Calculated properties

1. sodium lanthanum copper iodide NaLaCu2I6 in R-3, No. 148: PET-OMat-S (machine-learned potential) G_Hill 5.01 GPa, isotropic Young's modulus in the Voigt–Reuss–Hill (VRH) scheme 13.55 GPa, Hill-averaged Poisson ratio 0.352, vL (polycrystal) 2.237 km/s, vt (polycrystal) 1.068 km/s, Debye temperature derived from elastic moduli 104.8 K